## short-circuited TiN(111)/Al0.67Sc0.33N(0001)/TiN(111) capacitor with a wurtzite film and Ti-terminated electrodes, 8 cation planes thick, ordered alloy with zigzag chains of the rarer cation, rock-salt TiN strained to fit the film, abrupt single-domain model, polarized from bottom to top, with one N vacancy in the layer of cation plane 7 from the bottom, one per 55 Å², neutral cell, planes counted from the interface that the polarization points away from
r²SCAN+rVV10 results
remark: not checked against measurements; the electrode is strained by up to 5.6%
cation–anion polar displacement along the film normal in cation plane 1: 0.61 angstrom
cation–anion polar displacement along the film normal in cation plane 2: 0.50 angstrom
cation–anion polar displacement along the film normal in cation plane 3: 0.51 angstrom
cation–anion polar displacement along the film normal in cation plane 4: 0.51 angstrom
cation–anion polar displacement along the film normal in cation plane 5: 0.51 angstrom
cation–anion polar displacement along the film normal in cation plane 6: 0.51 angstrom